Calculations on *CH$_{3}$CH$_{2}$C → *CH$_{3}$CHC + *H on t-MoSi$_{2}$(112) (tetragonal phase, Si-terminated) with harmonic transition-state theory on RPBE//rev-vdW-DF2 yield a lg(k$_{fwd}$/s⁻¹) at 200 °C of 1.4, a lg(k$_{fwd}$/s⁻¹) at 300 °C of 3.5 and a lg(k$_{fwd}$/s⁻¹) at 400 °C of 4.9.
Calculations on the dissociation of adsorbed SiClN(CH$_{3}$)$_{2}$ to adsorbed N(CH$_{3}$)$_{2}$ and SiCl on Si-terminated TiSi(210) (lattice constants b < c < a) with harmonic transition-state theory on r2SCAN+rVV10//rev-vdW-DF2 (remark: the same calculation in rev-vdW-DF2 missed its lab check on barriers; the saddle has no imaginary mode on a rigid slab) yield a lg(k$_{fwd}$/s⁻¹) at 200 °C of 1.7, a lg(k$_{fwd}$/s⁻¹) at 300 °C of 3.9, a lg(k$_{fwd}$/s⁻¹) at 400 °C of 5.4 and a lg(k$_{rev}$/s⁻¹) at 300 °C, site-normalised, unit coverages of 9.6.
Calculations on the reaction SiN* → N* + Si* on Ru/Si-terminated CsCl-type RuSi(110) with harmonic transition-state theory on RPBE//rev-vdW-DF2 (remark: the saddle has no imaginary mode on a rigid slab) yield a lg(k$_{fwd}$/s⁻¹) at 200 °C of 0.5, a lg(k$_{fwd}$/s⁻¹) at 300 °C of 2.7, a lg(k$_{fwd}$/s⁻¹) at 400 °C of 4.2 and a lg(k$_{rev}$/s⁻¹) at 300 °C, site-normalised, unit coverages of 8.7.
With harmonic transition-state theory on rev-vdW-DF2, we obtain for the reaction CCHC* → CHC* + C* on Ru(0001) precovered with 3.9 CO per nm² (1.02 nm² cell) (remark: this method missed its lab check on clean surfaces' barriers) a lg(k$_{fwd}$/s⁻¹) at 200 °C of 3.0, a lg(k$_{fwd}$/s⁻¹) at 300 °C of 4.9, a lg(k$_{fwd}$/s⁻¹) at 400 °C of 6.2 and a lg(k$_{rev}$/s⁻¹) at 300 °C, site-normalised, unit coverages of 2.7.
With harmonic transition-state theory on RPBE//rev-vdW-DF2, we obtain for the reaction Al(C2H5)(Cp)* → Al(C2H5)* + (Cp)* on Al/Ir-terminated IrAl(110) (remark: the barrier may be too low, as DFT didn't follow the whole path) a lg(k$_{fwd}$/s⁻¹) at 200 °C of 1.5, a lg(k$_{fwd}$/s⁻¹) at 300 °C of 3.6, a lg(k$_{fwd}$/s⁻¹) at 400 °C of 5.1 and a lg(k$_{rev}$/s⁻¹) at 300 °C, site-normalised, unit coverages of 1.8.
Calculations on the surface reaction SiI$_{2}$N(C(CH$_{3}$)(NCH(CH$_{3}$)$_{2}$))(CH(CH$_{3}$)$_{2}$)(ads) → SiIN(C(CH$_{3}$)(NCH(CH$_{3}$)$_{2}$))(CH(CH$_{3}$)$_{2}$)(ads) + I(ads) on CoSi(100) with Co/Si termination with harmonic transition-state theory on rev-vdW-DF2 (remark: this method missed its lab check on barriers; close to its periodic image, so may depend on the cell's size; no saddle, as the path falls straight to the products) yield a lg(k$_{fwd}$/s⁻¹) at 200 °C of 12.5, a lg(k$_{fwd}$/s⁻¹) at 300 °C of 12.6, a lg(k$_{fwd}$/s⁻¹) at 400 °C of 12.7 and a lg(k$_{rev}$/s⁻¹) at 300 °C, site-normalised, unit coverages of 6.6.
Calculations on dissociation of adsorbed BF into B* and F* on Mo(321) at a B precoverage of 23.4 nm⁻² (1.11 nm² cell) with harmonic transition-state theory on r2SCAN+rVV10//rev-vdW-DF2 (remark: the same calculation in rev-vdW-DF2 missed its lab check on clean surfaces' barriers; the layer has a lower arrangement that the search missed) yield a lg(k$_{fwd}$/s⁻¹) at 200 °C of 0.1, a lg(k$_{fwd}$/s⁻¹) at 300 °C of 2.2 and a lg(k$_{fwd}$/s⁻¹) at 400 °C of 3.8.
With harmonic transition-state theory on RPBE//rev-vdW-DF2, we obtain for the reaction CHCHCCCHCH* → CHCHCCCH* + CH* on Si-terminated IrSi(011) (axes b < a < c) a lg(k$_{fwd}$/s⁻¹) at 200 °C of -7.8, a lg(k$_{fwd}$/s⁻¹) at 300 °C of -4.1, a lg(k$_{fwd}$/s⁻¹) at 400 °C of -1.6 and a lg(k$_{rev}$/s⁻¹) at 300 °C, site-normalised, unit coverages of 6.6.
With harmonic transition-state theory on RPBE//rev-vdW-DF2, we obtain for CHCO* dissociation to CHC* + O* on CH$_{3}$C/Rh(111) with 6.0 CH$_{3}$C species/nm² (1.01 nm² cell) a lg(k$_{fwd}$/s⁻¹) at 200 °C of -14.9, a lg(k$_{fwd}$/s⁻¹) at 300 °C of -10.0, a lg(k$_{fwd}$/s⁻¹) at 400 °C of -6.6 and a lg(k$_{rev}$/s⁻¹) at 300 °C, site-normalised, unit coverages of -0.3.
Calculations on N$_{2}$_ads → 2 N_ads on Ir(111) (NH precoverage = 3.9 nm⁻²) (1.03 nm² cell) with harmonic transition-state theory on r2SCAN+rVV10//rev-vdW-DF2 (remark: the same calculation in rev-vdW-DF2 missed its lab check on clean surfaces' barriers; the layer rearranges into a lower form than its reference; the barrier may be far too high, as the path may not begin at the reactant's lowest pose; counts from the reactant's rearranged layer; the top may be too high, as its layer is in a higher form than the reactant's; the search may have missed a lower arrangement of the layer) yield a lg(k$_{fwd}$/s⁻¹) at 200 °C of -19.6, a lg(k$_{fwd}$/s⁻¹) at 300 °C of -14.1, a lg(k$_{fwd}$/s⁻¹) at 400 °C of -10.2 and a lg(k$_{rev}$/s⁻¹) at 300 °C, site-normalised, unit coverages of -9.9.
With harmonic transition-state theory on optB88-vdW//rev-vdW-DF2, we obtain for *CHCHCCHCHO → *CHCHCCHCO + *H over Cu(111) (remark: the same calculation in rev-vdW-DF2 missed its lab check on barriers) a lg(k$_{fwd}$/s⁻¹) at 200 °C of 5.3, a lg(k$_{fwd}$/s⁻¹) at 300 °C of 6.7, a lg(k$_{fwd}$/s⁻¹) at 400 °C of 7.8 and a lg(k$_{rev}$/s⁻¹) at 300 °C, site-normalised, unit coverages of 10.1.
Calculations on CH$_{2}$(ads) → CH(ads) + H(ads) on Si-terminated NbSi$_{2}$(10$\bar{1}$2) with harmonic transition-state theory on rev-vdW-DF2 (remark: this method missed its lab check on barriers) yield a lg(k$_{fwd}$/s⁻¹) at 200 °C of 8.4, a lg(k$_{fwd}$/s⁻¹) at 300 °C of 9.2, a lg(k$_{fwd}$/s⁻¹) at 400 °C of 9.8 and a lg(k$_{rev}$/s⁻¹) at 300 °C, site-normalised, unit coverages of 7.1.
With harmonic transition-state theory on RPBE//rev-vdW-DF2, we obtain for the reaction Al(EtCp)(CH3)* → Al(EtCp)* + CH3* on Al-terminated RuAl(100) a lg(k$_{fwd}$/s⁻¹) at 200 °C of 0.3, a lg(k$_{fwd}$/s⁻¹) at 300 °C of 2.6, a lg(k$_{fwd}$/s⁻¹) at 400 °C of 4.2 and a lg(k$_{rev}$/s⁻¹) at 300 °C, site-normalised, unit coverages of 1.4.
With harmonic transition-state theory on r2SCAN+rVV10//rev-vdW-DF2, we obtain for the reaction MoCl$_{5}$* + H* → MoCl$_{4}$* + HCl* on Si-terminated Mo$_{5}$Si$_{3}$(110) (remark: the same calculation in rev-vdW-DF2 missed its lab check on barriers; only an estimate, as no saddle converged; further bonds break past the saddle) a log10 k$_{fwd}$ (s⁻¹ per site, unit coverages) at 200 °C of -10.5, a log10 k$_{fwd}$ (s⁻¹ per site, unit coverages) at 300 °C of -6.0 and a log10 k$_{fwd}$ (s⁻¹ per site, unit coverages) at 400 °C of -2.9.
Calculations on the reaction SiH3Cl* → SiH2Cl* + H* on Si-terminated CoSi2(111) precovered with 5.4 SiCl per nm² (1.12 nm² cell) with harmonic transition-state theory on RPBE//rev-vdW-DF2 (remark: DFT didn't follow the whole path; the reactant is unbound in this method, so this means little) yield a lg(k$_{fwd}$/s⁻¹) at 200 °C of 2.1, a lg(k$_{fwd}$/s⁻¹) at 300 °C of 3.6 and a lg(k$_{fwd}$/s⁻¹) at 400 °C of 4.8.
With harmonic transition-state theory on rev-vdW-DF2, we obtain for the reaction SiH$_{4}$* + Cl* → SiH$_{3}$* + HCl* on Si-terminated NiSi$_{2}$(111) (remark: this method missed its lab check on barriers; only an estimate, as no saddle converged) a log10 k$_{fwd}$ (s⁻¹ per site, unit coverages) at 200 °C of -1.6, a log10 k$_{fwd}$ (s⁻¹ per site, unit coverages) at 300 °C of 0.7, a log10 k$_{fwd}$ (s⁻¹ per site, unit coverages) at 400 °C of 2.2 and a lg(k$_{rev}$/s⁻¹) at 300 °C, site-normalised, unit coverages of 6.0.